DFT results

the reaction Ru(CH2CHCH2)2(cod)* → Ru(cyclo[CCH2CH2CHCHCH2CH2CH])(CH2CHCH2)2* + H* on Ru(0001) precovered with 7.5 O per nm², 1.59 nm² cell, cod: 1,5-cyclooctadiene
functional: harmonic transition-state theory on rev-vdW-DF2
remark: this method missed its lab check on clean surfaces' barriers; the barrier may be too high, as the path starts above the reactants' lowest state; any barrier to entering the layer is left out; may be too fast, as any rise to the separated fragments isn't counted
log10 of the reaction probability per collision from the gas (300 °C, if the layer doesn't block it): -2.5

a-Ga-Zn-O (cation ratio Ga:Zn = 5:1), Ga atom (bonded to 4 O; 3.44 Å from the defect) at interstitial H (charge -1; as a hydroxyl; nearest metals Ga at 2.4 Å, Zn at 2.5 Å, Zn at 2.5 Å, Ga at 2.6 Å and Ga at 2.7 Å)
functional: HSE06 on r²SCAN geometries
remark: such values missed their lab check; a learned potential made the glass; metals trap two of the electrons; includes a lasting rearrangement of the glass
quadrupole coupling C_Q of ⁷¹Ga: -14.2 MHz